Simulation summary

Compound  Symmetry  Case  Functional  Result
2H-barium nickelate  P6<sub>3</sub>/mmc  +2% isotropic strain within the (0001) plane  PET-OMAD-S (machine-learned potential)  E(ε) − E(0) 6.697 meV atom⁻¹; mean in-plane normal stress in the tension-positive convention 3.943 GPa
InGaAl3N5  R3m  -  DFT (r2SCAN)  V/N 11.6 A^3/atom
Cs<sub>2</sub>K<sub>2</sub>OI<sub>2</sub>  I4/mmm  -  DFT (r2SCAN)  electron effective mass 0.36 m_0
Li2CdPbBr6  R3  -  optB88-vdW  V/N 28.3 A^3/atom
BaSrSbI  R3m  -  hybrid DFT (HSE06)  computed band gap E<sub>g</sub> 1.74 eV
Y<sub>2</sub>SiMoO<sub>8</sub>  I-4  +2.4% isotropic strain within the (001) plane  HISS+SOC  computed band gap E<sub>g</sub> 4.32 eV
Sn<sub>2</sub>Cd<sub>3</sub>STe<sub>4</sub>  R3m  -  DSH  computed lowest direct bandgap 1.762 eV
K2Na2SnO4  C2/m  -  PET-OMat-S (machine-learned potential)  V/N 16.6 A^3/atom